Crystal & Method & Remark & Result \\
\hline
IrSr/a-Al$_2$O$_3$ stack & r2SCAN & a learned potential made the glass & work function of the separated electrode 2.48 eV; unrelaxed work of separation 1.64 J m-2 \\
Os$_3$Al/a-ZrO$_2$ stack & r2SCAN & a learned potential made the glass & work function of the separated electrode 4.48 eV; unrelaxed work of separation 2.60 J m-2 \\
Ru on amorphous Al2O3 & r2SCAN & a learned potential made the glass & work function of the separated electrode 4.49 eV; unrelaxed work of separation 1.60 J m-2 \\
IrSn/a-ZrO$_2$ stack & r2SCAN & a learned potential made the glass & work function of the separated electrode 4.41 eV; unrelaxed work of separation 0.418 J m-2 \\
NbTi/a-ZrO$_2$ stack & r2SCAN & a learned potential made the glass & work function of the separated electrode 3.69 eV; unrelaxed work of separation 4.07 J m-2 \\
Sr$_3$Pt/a-ZrO$_2$ stack & r2SCAN & a learned potential made the glass & work function of the separated electrode 2.61 eV \\